DFT results

Zr₃NaN₄ (R3̄m)
functional: DFT-r2SCAN
atomic volume: 13 Å³ per atom

AlInO₃ (P6₃/mmc)
functional: a model fitted to full electron-phonon transport (PBEsol, on bands fitted to HSE06's)
maximum p-type power factor (direction-averaged, from a model fitted to full matrix elements): 12 μW/(cm K²)
optimal orientation-averaged n-type S²σ from a model fitted to full e-ph matrix elements: 5.2 μW/(cm K²)

BeCdS₂ (I4̄2d)
functional: DFT-r2SCAN
crystallographic density D_x: 4.04 g/cm³
formation energy with respect to competing phases: 36 meV per atom
cohesion energy: 3.67 eV/atom

Ra4Hf3TiO12 (P4/mmm), (201) surface
functional: DFT-r2SCAN
remark: may be polar
E_surf: 1.3 J/m^2